Within hybrid DFT (HSE06), Cu substituting for Hg in BaPbHgO2Br2 (Cm) (1 in 4) (remark: doubtful) is found to have a calculated largest gap near EF of 2.131 eV.
the (001) Ti8In surface (I4/mmm, No. 139) (5.9 Å thin film) was studied in DFT (r2SCAN), where its surface formation energy equals 1.81 J/m2.
ZrP (R3m, No. 160) was studied in DFT (r2SCAN), where its N(E) within ~0.4 eV of EF equals 0.264 states/eV per atom.
the (010) La4CSe3 surface (P2/c, No. 13) (8.4 Å thin film) was studied in DFT (PBEsol), where its surface formation energy equals 0.79 J/m2.